crystal; symmetry; case; functional; remark; result
FePt2Ni; P4/mmm; -; PBEsol; -; "⟨vF⟩ 3.488 10⁵ m/s; DOS spin polarization near EF -53.64 %; maximum atom-resolved spin moment 3.100 Bohr magnetons"
Ag2Cd; I4/mmm, #139; -; PBEsol; doubtful; ⟨vF⟩ 14.00 10⁵ m/s
ordered W0.5Mo0.5N; P3m1, #156; (10-10) plane strained biaxially by +3%, remaining dimensions unchanged; PBE; doubtful: the k-mesh, or the interpolation on it, may be too coarse; ⟨vF⟩ 3.241 10⁵ m/s
niobium nitride (NbN); Fm-3m, #225; -; PBEsol; doubtful; ⟨vF⟩ 8.458 10⁵ m/s
FeMnPt2; P4/mmm, #123; -; r2SCAN; "not the ground state; doubtful"; ⟨vF⟩ 5.361 10⁵ m/s
ordered Zr0.5Ti0.5N; P-6m2, #187; -; LDA (VWN); doubtful; ⟨vF⟩ 4.279 10⁵ m/s
Ca2GeLi; F-43m, #216; -; MS2; doubtful; ⟨vF⟩ 4.555 10⁵ m/s
Ag3Au; Cmmm, #65; ε = +3% along [001], all other strain components zero; PBE; doubtful; "⟨vF⟩ 11.07 10⁵ m/s; energy relative to the unstrained structure 7.773 meV/atom"
PtCu; R-3m; on the lattice of PtAg; PW91; -; ⟨vF⟩ 7.319 10⁵ m/s
MnNiGa2; Fm-3m; -; rSCAN; -; ⟨vF⟩ 4.450 10⁵ m/s
CuLi; Pm-3m, #221; -; PBE; doubtful; ⟨vF⟩ 9.165 10⁵ m/s
InLi2Pb; Fm-3m, #225; -; PBE+SOC; doubtful; ⟨vF⟩ 10.39 10⁵ m/s
ordered In0.5Ga0.5As; R-3m, #166; -; PBE; doubtful; ⟨vF⟩ 7.461 10⁵ m/s
AlAuO2; P3m1, #156; -; PBE+D3(BJ); -; ⟨vF⟩ 1.334 10⁵ m/s
L12 Ni3Pt; -; -; LDA; doubtful; ⟨vF⟩ 2.156 10⁵ m/s
AuCu3-type Tl3Y; Pm-3m, #221; -; PBE; -; "⟨vF⟩ 6.603 10⁵ m/s; polycrystalline shear modulus in the Voigt-Reuss-Hill approximation 15.76 GPa; VRH-averaged elastic modulus E 42.50 GPa; elastic stiffness constant C11 62.15 GPa; elastic stiffness constant C12 38.87 GPa; elastic stiffness constant C44 19.32 GPa"